Formula	Space group	Theory	Remark	Alloy formation enthalpy from the I-42m parent compounds Ca2SiTe4 and Zn2SiTe4 [meV/atom]
CaZnSiTe4	I-4	PBEsol	doubtful: the cell and its end members may not have kept one structure	-19.27